Relaxed structures from a DFT study of interstitial O near the interface of amorphous HfO2 on amorphous Al2O3

They can include metastable forms and reference structures, such as a clean host or a free molecule. Learned potentials proposed many of the starting structures, and made any amorphous part.

A periodic cell (Al52Hf40O159, charge +1, net moment 1 μB), relaxed in r2SCAN:
251
Lattice="11 0 0 0 11 0 0 0 23.3476" pbc="T T T"
Al 1.526 1.91 0.007
Al 7.763 5.753 0.02
Al 3.292 7.308 0.018
O 0.77 4.617 0.107
Hf 10.976 6.667 0.169
O 2.385 0.442 0.534
Hf 4.762 2.357 0.465
O 9.712 3.105 0.528
O 3.719 5.612 0.556
Hf 1.297 9.76 0.588
O 7.102 7.286 0.677
Hf 8.226 1.87 0.973
Hf 4.54 10.062 0.989
O 1.682 7.758 1.141
O 10.022 8.306 1.079
Hf 8.041 9.02 1.079
O 4.422 7.915 1.364
O 8.657 0.035 1.612
O 7.492 4.999 1.622
O 1.065 2.147 1.732
O 6.327 9.927 1.816
Hf 5.35 5.91 1.873
O 4.472 1.2 2.048
O 5.078 3.83 1.968
O 10.218 5.798 1.972
Hf 0.069 3.938 2.166
O 3.198 9.998 2.463
O 0.67 10.063 2.458
O 7.124 1.851 2.686
Hf 2.365 0.9 2.817
O 1.632 4.527 3.088
Hf 2.894 8.026 3.073
Hf 10.625 8.366 3.126
O 8.416 9.038 3.168
O 3.907 6.323 3.341
Hf 8.391 5.311 3.383
Hf 7.414 10.938 3.44
O 9.55 3.554 3.518
O 6.581 6.503 3.513
Hf 5.33 2.708 3.7
O 1.182 7.266 3.702
O 3.52 1.91 4.172
O 9.414 6.986 4.191
O 7.094 4.003 4.376
O 8.992 0.588 4.529
O 1.299 0.943 4.499
O 4.527 4.282 4.645
Hf 2.622 5.197 4.66
Hf 7.457 7.965 4.761
O 6.375 9.782 4.762
O 3.259 8.696 4.871
O 10.752 9.162 4.98
Hf 8.428 2.546 5.077
O 6.485 1.575 5.15
Hf 10.806 0.106 5.492
O 1.932 3.544 5.599
Hf 5.709 5.596 5.696
O 7.741 6.073 5.764
O 5.759 7.624 5.895
O 4.206 0.305 6.08
O 10.033 5.083 6.116
O 1.304 6.075 6.055
Hf 10.515 7.203 6.089
Hf 4.646 9.322 6.059
Hf 2.652 1.661 6.16
O 10.3 2.114 6.193
O 8.587 8.614 6.244
O 3.794 5.956 6.455
O 1.436 0.023 6.843
O 8.086 3.184 6.926
O 4.369 2.847 7.025
Hf 0.617 4.139 7.014
Hf 5.677 1.263 7.2
O 0.909 8.228 7.316
O 9.916 10.637 7.405
O 7.747 0.832 7.513
Hf 8.421 5.12 7.504
O 6.269 5.037 7.557
Hf 7.933 9.846 7.601
Hf 2.524 6.974 7.697
O 5.889 10.142 7.704
O 1.592 2.441 7.846
O 3.682 8.72 7.84
O 9.597 6.919 7.865
Hf 9.442 1.8 8.096
O 10.059 3.816 8.427
O 1.484 5.333 8.408
Hf 0.65 9.95 8.382
O 3.851 0.798 8.65
Hf 4.898 4.029 8.677
O 6.019 2.343 8.953
O 4.115 5.9 9.302
O 10.998 0.821 9.376
O 8.408 9.244 9.382
Hf 4.277 9.939 9.429
Hf 2.206 1.668 9.628
O 8.374 5.479 9.553
O 3.179 3.521 9.69
O 2.127 10.347 9.762
O 2.219 7.312 9.919
Hf 9.442 7.324 9.873
O 10.998 8.676 9.916
O 8.866 2.173 10.004
O 5.797 8.444 10.003
Hf 2.167 5.227 10.3
O 5.852 10.931 10.428
Hf 9.579 4.044 10.531
O 0.786 3.757 10.55
O 5.606 3.968 10.805
Hf 5.614 1.871 10.899
Hf 4.546 7.129 10.866
O 10.541 6.03 11.008
Hf 7.245 9.584 11.068
O 3.72 1.492 11.238
O 3.645 8.947 11.231
Hf 10.186 0.837 11.302
Hf 1.528 8.879 11.354
O 8.382 7.85 11.497
O 1.286 1.429 11.599
O 8.241 0.255 11.768
O 3.21 5.94 11.994
O 6.139 6.47 12.027
O 10.17 2.692 12.131
O 8.235 4.406 12.053
Al 6.501 4.727 12.074
O 10.985 10.1 12.085
Al 0.882 3.158 12.227
Al 2.751 1.185 12.724
O 6.479 2.048 12.717
Al 10.746 6.255 12.773
O 1.114 7.435 12.827
Al 7.486 7.298 12.967
O 6.822 9.059 12.993
O 0.665 4.763 13.087
O 2.138 10.42 13.202
Al 8.121 1.287 13.338
O 2.26 2.89 13.359
O 4.27 0.596 13.614
O 9.063 6.301 13.563
Al 2.727 6.58 13.609
O 9.833 0.697 13.666
Al 0.352 10.634 13.847
O 6.568 4.531 13.864
Al 8.361 4.491 13.968
O 3.548 8.155 13.98
Al 5.634 1.493 14.198
Al 3.592 9.981 14.243
O 8.628 2.76 14.306
O 7.027 0.42 14.539
O 4.364 5.798 14.47
Al 1.537 4.069 14.665
O 6.741 7.253 14.724
Al 6.828 9.652 14.665
O 0.887 1.161 14.869
Al 10.238 2.077 14.886
Al 4.888 7.464 14.996
Al 5.364 4.537 15.133
O 1.948 5.818 15.06
O 10.828 9.572 15.155
O 10.844 3.766 15.31
O 5.172 9.454 15.299
O 5.224 2.714 15.429
O 8.23 9.108 15.598
O 8.426 5.142 15.787
O 3.11 10.817 15.758
Al 8.21 7.226 15.858
Al 2.207 1.334 16.027
O 2.413 3.181 15.984
O 9.991 7.013 16.173
O 9.682 1.152 16.291
Al 9.336 10.355 16.296
Al 10.256 5.126 16.408
Al 0.07 8.389 16.444
O 4.269 7.263 16.658
Al 2.317 6.219 16.792
O 5.854 4.819 16.874
Al 4.344 10.274 16.988
O 1.632 7.875 17.127
Al 5.529 2.328 17.203
Al 7.639 4.59 17.314
O 0.752 5.431 17.314
O 5.374 0.639 17.44
O 7.275 2.778 17.384
O 7.327 7.087 17.442
Al 8.557 1.594 17.529
O 10.385 9.656 17.566
O 8.044 10.919 17.576
O 2.535 1.538 17.74
Al 2.554 3.37 17.779
Al 5.589 7.557 17.777
O 9.607 4.271 17.909
O 3.211 5.132 17.907
O 5.483 9.262 17.991
O 2.945 10.076 18.173
O 4.44 3.124 18.443
Al 4.927 4.93 18.457
Al 2.136 8.648 18.636
Al 6.805 10.253 18.606
O 1.184 3.488 18.956
Al 0.161 4.966 18.968
O 9.232 1.937 19.108
O 7.619 5.032 19.058
Al 10.748 10.37 19.135
Al 2.733 0.518 19.246
O 5.316 6.548 19.166
Al 7.96 6.911 19.209
O 9.699 6.763 19.262
O 7.589 8.822 19.44
O 0.893 0.614 19.557
Al 8.841 3.748 19.564
O 0.673 8.942 19.606
O 1.129 6.206 19.887
O 3.065 7.964 19.936
O 6.769 0.379 20.064
Al 1.019 2.278 20.232
Al 10.943 7.451 20.199
O 2.772 2.002 20.334
O 5.381 4.432 20.289
Al 8.385 1.103 20.441
Al 3.99 3.235 20.436
O 9.511 10.582 20.368
O 10.269 4.194 20.538
O 3.857 10.681 20.476
Al 2.683 6.375 20.746
O 7.896 2.895 20.853
Al 5.703 6.093 20.997
O 7.26 6.956 20.965
O 3.004 4.618 21.134
Al 7.183 8.701 21.146
Al 3.98 8.956 21.143
Al 5.345 0.338 21.257
O 5.128 2.268 21.431
Al 6.461 3.485 21.617
O 5.662 9.419 21.578
O 4.331 7.035 21.722
O 10.62 7.995 21.849
Al 9.918 9.675 21.852
O 0.519 2.428 21.961
O 8.67 0.976 22.307
Al 10.378 3.909 22.36
O 6.408 5.093 22.419
O 1.899 6.535 22.38
O 8.297 9.265 22.399
O 7.413 0.626 22.705
O 9.411 5.536 22.725
O 3.16 9.101 22.804
O 0.023 10.59 22.776
Al 2.527 4.744 22.898
O 5.006 0.458 23.015
O 6.701 2.768 23.334
O 2.942 3.019 23.253

A periodic cell (Al52Hf40O159), relaxed in r2SCAN:
251
Lattice="11 0 0 0 11 0 0 0 23.3476" pbc="T T T"
O 0.764 4.577 0.117
Hf 0.004 6.614 0.261
O 2.496 0.302 0.407
Hf 4.688 2.169 0.426
Hf 1.329 9.623 0.384
O 9.677 3.108 0.515
O 3.839 5.446 0.537
O 6.812 7.249 0.651
Hf 8.188 1.851 0.797
Hf 4.642 9.918 1.031
O 9.689 8.018 1.21
Hf 7.981 9.103 1.154
O 7.472 5.187 1.448
O 1.336 7.757 1.422
O 4.331 7.744 1.456
O 8.549 10.982 1.464
O 1.038 1.982 1.643
O 5.073 3.676 1.94
Hf 5.337 5.74 1.943
O 4.44 1.002 1.998
O 10.223 5.615 1.999
Hf 0.126 3.795 2.141
O 6.237 9.82 2.212
O 0.588 10.097 2.229
O 3.1 9.831 2.334
O 7.081 1.761 2.6
Hf 2.346 0.755 2.708
Hf 10.697 8.383 3.018
O 1.682 4.462 3.056
Hf 2.876 7.928 3.123
Hf 8.478 5.31 3.216
O 8.461 9.127 3.249
O 3.922 6.233 3.428
O 9.585 3.507 3.468
O 6.649 6.487 3.491
Hf 7.401 10.964 3.578
Hf 5.35 2.608 3.67
O 1.167 7.266 3.922
O 3.534 1.805 4.099
O 9.436 6.963 4.107
O 7.148 3.997 4.269
O 9.078 0.671 4.448
O 1.327 0.858 4.428
O 4.58 4.186 4.643
Hf 2.652 5.078 4.676
Hf 7.568 7.925 4.769
O 3.396 8.765 4.8
O 10.768 9.193 4.89
Hf 8.492 2.603 5.034
O 6.55 1.537 5.09
O 6.718 9.845 5.213
Hf 10.821 0.096 5.443
O 1.933 3.436 5.566
Hf 5.754 5.567 5.637
O 7.77 6.053 5.774
O 5.791 7.601 5.807
O 10.055 4.988 6.012
Hf 10.608 7.146 5.974
O 4.268 0.265 6.067
Hf 2.679 1.584 6.105
O 1.353 5.943 6.09
Hf 4.7 9.273 6.139
O 10.35 2.118 6.199
O 8.758 8.44 6.281
O 3.837 5.911 6.443
O 1.459 10.99 6.803
O 8.095 3.155 6.902
O 4.383 2.803 7.008
Hf 0.621 4.068 6.995
Hf 5.69 1.234 7.224
O 0.972 8.194 7.243
O 9.913 10.609 7.341
Hf 7.913 9.809 7.423
O 7.746 0.801 7.493
O 6.281 5 7.512
Hf 8.465 5.094 7.456
Hf 2.541 6.897 7.699
O 1.633 2.388 7.829
O 9.779 6.764 7.833
O 3.703 8.664 7.847
O 5.87 10.128 7.803
Hf 9.438 1.766 8.067
Hf 0.647 9.91 8.323
O 10.074 3.79 8.404
O 1.524 5.256 8.412
Hf 4.907 4.022 8.642
O 3.872 0.78 8.66
O 6.022 2.334 8.954
O 8.336 9.164 9.236
O 10.981 0.783 9.341
O 4.119 5.887 9.294
Hf 4.283 9.924 9.447
O 8.355 5.472 9.504
Hf 2.212 1.638 9.611
O 3.199 3.487 9.694
O 2.113 10.32 9.722
Hf 9.431 7.302 9.789
O 2.198 7.273 9.915
O 10.978 8.675 9.87
O 8.863 2.169 9.964
O 5.771 8.44 10.025
Hf 2.178 5.191 10.303
Hf 9.568 4.044 10.499
O 5.822 10.925 10.482
O 0.772 3.763 10.553
O 5.608 3.982 10.785
Hf 5.582 1.879 10.899
Hf 4.523 7.118 10.871
O 10.517 6.034 10.978
Hf 7.269 9.577 11
O 3.604 8.927 11.236
Hf 10.178 0.832 11.269
O 3.698 1.472 11.255
Hf 1.493 8.868 11.328
O 8.382 7.849 11.442
O 1.262 1.432 11.581
O 8.238 0.263 11.73
O 8.239 4.426 12.025
Al 6.511 4.753 12.04
O 3.201 5.935 12.02
O 6.135 6.494 12.01
O 10.132 2.684 12.092
O 10.961 10.095 12.082
Al 0.836 3.155 12.224
Al 2.719 1.203 12.734
O 6.452 2.073 12.707
Al 10.724 6.261 12.741
O 1.099 7.433 12.812
Al 7.49 7.329 12.943
O 6.861 9.088 12.96
O 0.598 4.753 13.101
O 2.103 10.46 13.213
Al 8.108 1.321 13.306
O 2.207 2.897 13.358
O 9.053 6.329 13.539
Al 2.727 6.606 13.636
O 4.214 0.659 13.686
O 9.806 0.723 13.665
O 6.573 4.615 13.831
Al 0.313 10.66 13.856
Al 8.357 4.539 13.958
O 3.505 8.197 14.016
Al 5.614 1.54 14.221
O 8.616 2.805 14.281
Al 3.543 10.016 14.271
O 7.018 0.461 14.511
O 4.348 5.887 14.506
Al 6.825 9.695 14.634
Al 1.492 4.068 14.673
O 6.741 7.31 14.726
O 0.829 1.188 14.902
Al 10.186 2.098 14.925
Al 4.883 7.554 15.031
Al 5.391 4.642 15.116
O 1.909 5.825 15.073
O 10.797 9.622 15.189
O 5.168 9.504 15.271
O 5.229 2.852 15.36
O 10.81 3.793 15.369
O 8.201 9.168 15.619
O 8.391 5.2 15.787
O 3.011 10.753 15.799
Al 8.194 7.289 15.875
Al 2.171 1.317 16.039
O 2.385 3.186 15.983
O 9.97 7.069 16.175
O 9.567 1.19 16.318
Al 10.209 5.174 16.432
Al 9.289 10.392 16.359
Al 0.048 8.443 16.471
O 4.364 7.396 16.713
Al 2.197 6.242 16.809
O 5.845 4.905 16.884
Al 4.363 10.296 16.988
Al 5.475 2.437 17.127
O 1.624 7.931 17.134
O 5.24 0.773 17.16
O 7.22 2.855 17.408
Al 7.628 4.68 17.358
O 0.658 5.545 17.388
O 7.407 7.163 17.512
Al 8.455 1.617 17.592
O 10.346 9.672 17.616
O 8.021 10.917 17.689
O 2.411 1.543 17.75
Al 2.498 3.382 17.775
Al 5.67 7.654 17.833
O 9.514 4.394 17.931
O 3.152 5.208 17.891
O 5.592 9.379 18.049
O 2.998 10.08 18.238
O 4.345 3.174 18.363
Al 4.858 4.995 18.421
Al 2.121 8.669 18.667
Al 6.959 10.152 18.843
O 1.116 3.591 18.93
O 9.146 2.046 19.136
Al 0.102 5.113 19.073
O 7.604 5.145 19.139
O 5.369 6.586 19.182
Al 10.68 10.375 19.211
Al 2.633 0.535 19.257
Al 8.053 6.952 19.324
O 9.779 6.819 19.523
O 0.809 0.653 19.554
Al 8.796 3.818 19.586
O 7.681 8.738 19.66
O 0.677 8.991 19.663
O 3.039 7.928 19.955
O 6.725 0.482 20.078
O 1.104 6.252 20.074
Al 0.927 2.348 20.169
O 5.316 4.395 20.208
O 2.686 2.052 20.263
Al 3.922 3.236 20.404
O 9.436 10.752 20.371
Al 8.295 1.271 20.545
O 10.236 4.218 20.543
Al 0.009 7.589 20.499
O 3.659 10.726 20.605
Al 2.686 6.348 20.837
O 7.816 3.021 20.861
Al 5.742 6.028 20.924
Al 3.942 8.966 21.09
Al 5.272 0.299 21.201
O 2.976 4.583 21.169
O 7.332 6.89 21.231
O 5.637 9.441 21.159
O 5.005 2.212 21.432
Al 7.19 8.66 21.418
Al 6.349 3.418 21.633
O 4.39 6.952 21.669
O 0.476 2.467 21.901
Al 9.613 10.607 22.118
O 0.054 8.145 22.202
O 8.57 1.023 22.313
Al 10.371 3.914 22.357
O 6.305 5.014 22.366
O 8.464 9.329 22.478
O 2.033 6.476 22.555
O 9.425 5.566 22.688
O 3.241 8.938 22.82
O 0.161 10.966 22.834
Al 2.533 4.615 22.944
O 5.299 0.266 23.012
Al 7.707 5.817 23.069
Al 1.378 1.623 23.228
O 2.867 2.863 23.248
O 6.605 2.666 23.292
Al 3.561 7.142 23.283
O 6.29 8.44 23.253

A periodic cell (Al52Hf40O159, charge -1, net moment 1 μB), relaxed in r2SCAN:
251
Lattice="11 0 0 0 11 0 0 0 23.3476" pbc="T T T"
O 0.763 4.584 0.128
Al 7.806 5.563 0.134
Hf -0.001 6.629 0.277
O 2.443 0.329 0.389
Hf 4.637 2.244 0.427
Hf 1.337 9.624 0.398
O 9.701 3.036 0.517
O 3.939 5.411 0.454
Hf 8.125 1.866 0.836
Hf 4.73 9.94 0.941
O 7.086 6.937 0.982
Hf 7.819 8.889 1.094
O 9.735 8.032 1.18
O 1.329 7.748 1.446
O 4.371 7.707 1.424
O 8.366 10.939 1.457
O 7.538 4.638 1.642
O 1.038 1.978 1.661
Hf 5.407 5.77 1.938
O 4.43 1.029 1.975
O 5.03 3.679 1.978
O 10.176 5.573 2.022
Hf 0.107 3.771 2.158
O 3.071 9.793 2.211
O 0.581 10.11 2.25
O 6.143 9.743 2.34
Hf 2.353 0.709 2.672
O 7.082 1.761 2.663
O 1.671 4.466 3.047
Hf 10.684 8.382 2.991
Hf 2.896 7.932 3.08
O 8.447 9.054 3.212
Hf 8.489 5.209 3.329
O 3.936 6.228 3.403
O 9.608 3.433 3.54
Hf 7.412 10.893 3.49
O 6.649 6.368 3.568
Hf 5.339 2.584 3.669
O 1.192 7.285 3.937
O 3.545 1.749 4.104
O 9.469 6.945 4.119
O 1.334 0.841 4.416
O 7.137 3.934 4.391
O 9.067 0.604 4.468
O 4.565 4.163 4.65
Hf 2.668 5.079 4.645
O 3.457 8.805 4.738
Hf 7.603 7.894 4.767
O 10.765 9.174 4.894
O 6.518 1.507 5.146
Hf 8.464 2.513 5.067
O 6.783 9.814 5.258
Hf 10.825 0.075 5.419
O 1.947 3.428 5.551
Hf 5.782 5.529 5.608
O 7.812 6.014 5.767
O 5.819 7.568 5.805
Hf 10.643 7.136 5.938
O 10.085 4.967 6.004
O 4.264 0.24 6.102
Hf 2.679 1.56 6.064
O 1.379 5.928 6.085
Hf 4.741 9.252 6.111
O 10.361 2.083 6.207
O 8.785 8.39 6.292
O 3.861 5.896 6.438
O 1.473 10.975 6.794
O 8.129 3.126 6.938
O 4.391 2.79 7.011
Hf 0.643 4.053 6.98
Hf 5.708 1.225 7.196
O 1.005 8.182 7.232
O 9.928 10.584 7.337
Hf 8.497 5.071 7.446
Hf 7.923 9.794 7.378
O 7.768 0.785 7.498
O 6.311 4.983 7.505
Hf 2.567 6.877 7.678
O 1.652 2.369 7.822
O 9.824 6.731 7.833
O 3.731 8.643 7.827
O 5.885 10.116 7.808
Hf 9.46 1.749 8.068
Hf 0.662 9.892 8.292
O 10.106 3.775 8.413
O 1.55 5.238 8.402
Hf 4.926 4.013 8.612
O 3.906 0.774 8.701
O 6.046 2.335 8.942
O 8.337 9.135 9.211
O 0.001 0.766 9.342
O 4.138 5.878 9.289
Hf 4.307 9.902 9.422
O 8.368 5.455 9.502
Hf 2.235 1.622 9.594
O 3.216 3.476 9.687
O 2.129 10.297 9.706
Hf 9.441 7.292 9.76
O 2.207 7.258 9.91
O 10.986 8.666 9.86
O 8.888 2.159 9.977
O 5.793 8.418 10.03
Hf 2.199 5.174 10.285
Hf 9.575 4.04 10.496
O 5.836 10.906 10.496
O 0.777 3.769 10.561
O 5.615 3.974 10.79
Hf 5.584 1.868 10.865
Hf 4.541 7.101 10.868
O 10.514 6.03 10.976
Hf 7.296 9.565 10.977
O 3.617 8.909 11.223
Hf 10.206 0.826 11.258
O 3.705 1.483 11.257
Hf 1.506 8.85 11.289
O 8.395 7.838 11.434
O 1.276 1.432 11.58
O 8.271 0.241 11.731
O 8.244 4.422 12.043
O 3.208 5.928 12.014
O 6.144 6.473 12.034
O 10.145 2.673 12.108
Al 6.512 4.727 12.056
O 10.99 10.093 12.084
Al 0.848 3.155 12.223
Al 2.731 1.208 12.727
O 6.486 2.07 12.676
Al 10.724 6.262 12.729
O 1.103 7.431 12.801
Al 7.507 7.324 12.931
O 6.877 9.077 12.953
O 0.603 4.758 13.101
O 2.124 10.479 13.245
Al 8.134 1.315 13.292
O 2.223 2.91 13.354
O 9.056 6.327 13.544
O 4.251 0.661 13.65
Al 2.712 6.616 13.608
O 9.811 0.712 13.692
O 6.562 4.556 13.856
Al 0.326 10.658 13.856
Al 8.357 4.536 13.969
O 3.523 8.196 13.989
Al 5.645 1.547 14.174
O 8.624 2.8 14.292
Al 3.58 10.029 14.26
O 7.025 0.461 14.506
O 4.356 5.847 14.495
Al 6.826 9.691 14.618
Al 1.494 4.102 14.663
O 6.737 7.316 14.739
O 0.847 1.206 14.883
Al 10.204 2.11 14.919
Al 4.877 7.522 14.996
Al 5.378 4.592 15.141
O 1.912 5.859 15.062
O 10.811 9.64 15.207
O 5.17 9.51 15.267
O 5.249 2.756 15.435
O 10.815 3.818 15.37
O 8.196 9.193 15.624
O 8.389 5.216 15.8
O 3.1 10.845 15.79
Al 8.174 7.325 15.9
Al 2.183 1.369 16.007
O 2.399 3.217 15.958
O 9.941 7.099 16.198
O 9.637 1.227 16.347
Al 10.216 5.207 16.434
Al 9.266 10.436 16.369
Al 0.021 8.469 16.496
O 4.263 7.367 16.657
Al 2.249 6.299 16.792
O 5.86 4.929 16.875
Al 4.324 10.294 17.022
O 1.606 7.974 17.145
Al 5.519 2.361 17.208
O 7.244 2.865 17.424
Al 7.635 4.679 17.365
O 0.673 5.603 17.366
O 5.354 0.671 17.51
O 7.367 7.241 17.541
O 7.992 0.019 17.648
Al 8.538 1.687 17.617
O 10.299 9.698 17.632
O 2.45 1.57 17.713
Al 2.509 3.402 17.758
Al 5.581 7.608 17.787
O 9.528 4.424 17.937
O 3.147 5.183 17.853
O 5.529 9.313 17.993
O 2.951 10.119 18.236
O 4.383 3.176 18.353
Al 4.847 4.973 18.407
Al 2.074 8.712 18.685
Al 6.665 10.483 18.68
O 1.09 3.604 18.86
Al 0.148 5.136 19.046
O 7.612 5.187 19.128
O 5.242 6.562 19.113
Al 2.578 0.596 19.246
O 9.177 2.094 19.182
Al 10.636 10.416 19.224
Al 8.036 7.02 19.284
O 0.757 0.72 19.503
O 9.741 6.952 19.519
Al 8.817 3.882 19.625
O 7.688 9.138 19.625
O 0.648 9.054 19.681
O 6.648 0.702 20.042
O 1.101 6.312 20.045
O 3.004 7.995 19.966
Al 0.875 2.409 20.149
O 2.647 2.144 20.202
O 5.316 4.442 20.238
Al 3.891 3.307 20.434
O 9.387 10.766 20.39
O 10.287 4.277 20.538
Al 10.996 7.635 20.51
Al 8.264 1.322 20.577
O 3.528 10.839 20.626
Al 2.685 6.407 20.846
O 7.14 7.226 20.845
O 7.855 3.083 20.902
Al 5.767 6.105 20.878
O 5.552 9.598 20.851
O 2.929 4.635 21.143
Al 3.882 9.081 21.067
Al 5.18 0.438 21.158
O 4.973 2.323 21.436
Al 7.014 8.872 21.534
Al 6.364 3.514 21.636
O 4.404 6.978 21.627
O 0.436 2.464 21.881
O 0.102 8.126 22.206
Al 9.548 10.59 22.175
O 8.489 1.001 22.334
O 6.547 5.157 22.285
Al 10.372 3.916 22.381
O 8.508 9.224 22.456
O 2.066 6.489 22.582
O 9.419 5.519 22.743
O 3.239 8.951 22.79
O 0.117 10.951 22.849
O 5.175 0.395 22.943
Al 2.531 4.649 22.943
Al 1.324 1.63 23.23
O 2.811 2.885 23.213
Al 3.638 7.142 23.25
O 6.187 9.008 23.176
O 6.57 2.725 23.28
